Simulation summary

Task: estimate the PBE result for tetragonal NaLaW2O8 [I-4, No. 82] (uniaxially strained by +1% along [001]).
Answer: a 5.407 Å, lattice constant c 11.85 Å, density ρ 6.301 g cm⁻³, mean NN distance 1.929 Å, minimum distance from Na to its nearest neighbors 2.574 Å and longest Na–neighbour distance in the first coordination sphere 2.619 Å

Q: What does PBE give for orthorhombic InAl3Sb4 [Pmm2, No. 25] (biaxially strained by -2.25% in the (100) plane, cell otherwise fixed) (remark: without LO-TO splitting)?
A: The highest optical phonon frequency at Γ is 331 1/cm.

Task: estimate the SevenNet-0 (machine-learned potential) result for rhombohedral NiFe [R-3m, No. 166] ((0001) plane strained biaxially by +1.5%).
Answer: E_strain 5.121 meV/atom and average in-plane stress (tensile positive) 4.634 GPa

Task: estimate the r2SCAN result for rhombohedral LiLa2FeO6 [R-3, No. 148] (biaxially strained by +2.4% in the (0001) plane, cell otherwise fixed).
Answer: magnetic moment 0.3 μB/atom

Task: estimate the PET-OMAD-S+D3(BJ) (machine-learned potential) result for monoclinic Hf3ZrO8 [C2/m, No. 12].
Answer: V/N 12 Å3/atom

Q: What does mBJ give for trigonal YBiAl2O6 [P-3m1, No. 164]?
A: The m_h* (harmonic average over directions) is 1.918 m₀.

Task: estimate the PBEsol result for hexagonal LiNa2CuSe2 [P-6m2, No. 187].
Answer: E_form -0.8 eV atom⁻¹

Task: estimate the PBE+D3(BJ) result for B3 ZnO.
Answer: G_VRH 38.43 GPa, isotropic Young's modulus in the Voigt–Reuss–Hill (VRH) scheme 105.4 GPa, elastic modulus C11 160.7 GPa, elastic modulus C12 123.6 GPa and elastic modulus C44 62.31 GPa
Experimentally, ZnO (wurtzite, P63mc) has a shear modulus of 44 GPa (ceramic) and a Young's modulus of 124 GPa (Voigt average from measured single-crystal stiffnesses).

Task: estimate the PET-MAD-S 1.6 (machine-learned potential) result for RbCuTiN2 [P-4m2] (+3% uniaxial strain along [100], other dimensions held).
Answer: E_strain 6.824 meV/atom and uniaxial stress (tension positive) 4.396 GPa

Task: estimate the PBE result for orthorhombic Mg3ZnO4 [Cmmm, No. 65] (ε = -2.4% along [010], all other strain components zero) (remark: doubtful).
Answer: m_h* (harmonic average over directions) 1.311 m₀

Q: What does PBEsol give for rhombohedral Zr2CN [R-3m, No. 166] ((0001) plane strained biaxially by +2%)?
A: The mean density of states in a window of roughly ±0.2 eV centred on E_F is 0.255 states/eV per atom, the Fermi-surface average of v_F is 8.032 10⁵ m/s, the E_strain is 15.26 meV/atom and the average in-plane stress (tensile positive) is 9.807 GPa.

Q: What does rev-vdW-DF2 give for trigonal NbTiSe3Te [P3m1, No. 156] ((0001) plane strained biaxially by -0.75%)?
A: The mean density of states in a window of roughly ±0.2 eV centred on E_F is 0.834 states/eV per atom, the E_strain is 1.214 meV/atom and the average in-plane stress (tensile positive) is -1.137 GPa.